V_O + N near the interface of a-Al2O3 on a-InGa3Zn2O8 (5.2 angstroms inside the Al2O3 (amorphous) from interface 1) was studied in HSE06 (remark: one site in one model; this method missed its lab check), where its Fermi-contact term A_iso for N-14, atom of highest spin density, q = +3 equals 31.4 MHz.
Within HSE06, a V_O–N complex near the a-Al2O3/bixbyite In2O3(001) interface (1.2 angstroms inside the Al2O3 (amorphous) from interface 1) (remark: one site in one model; this method missed its lab check) is found to have a Fermi-contact term A_iso for N-14, atom of highest spin density, q = 0 of 22.0 MHz.
Within HSE06, an O vacancy with 2 neighboring O replaced by 2 N, near the a-HfO2/a-In2O3 interface (5.4 angstroms inside the HfO2 (amorphous) from interface 1) (remark: one site in one model; this method missed its lab check) is found to have a Fermi-contact term A_iso for N-14, atom of highest spin density, q = +1 of 45.1 MHz.
Within HSE06, V_O + N near the interface of a-HfO2 on a-InGa3Zn2O8 (0.1 angstroms inside the HfO2 (amorphous) from interface 2) (remark: one site in one model; this method missed its lab check) is found to have a Fermi-contact term A_iso for N-14, atom of highest spin density, q = +3 of 22.7 MHz.
Within HSE06, an O vacancy with 2 N in place of 2 O beside it near the interface of amorphous Al2O3 on amorphous InGaZnO4 (0.2 Å into the amorphous InGaZnO4 from interface 1) (remark: one site in one model; this method missed its lab check) is found to have a Fermi-contact term A_iso for N-14, atom of highest spin density, q = +1 of 21.5 MHz.
Within HSE06, an O vacancy with added N near the interface of amorphous SiO2 on amorphous InGaZnO4 (model 2) (0.5 Å into the amorphous SiO2 from interface 2) (remark: one site in one model; this method missed its lab check) is found to have a Fermi-contact term A_iso for N-14, atom of highest spin density, q = +3 of 43.8 MHz.
an O vacancy with added N near the interface of monoclinic HfO2(001) on amorphous SiO2 (0.2 Å into the monoclinic HfO2 from interface 1) was studied in HSE06 (remark: one site in one model; this method missed its lab check), where its Fermi-contact term A_iso for N-14, atom of highest spin density, q = 0 equals 32.3 MHz.